First-principles data

When a neutral Mg vacancy (V_Mg) in cubic MgO₂ (24-atom cell, Mg-rich growth conditions) is calculated with LDA, the formation energy is 8.56 eV.
When a neutral F interstitial in In2AlP3 (P3m1) (24-atom cell, from the pure elements) is calculated with PBE, the formation energy is -2.33 eV.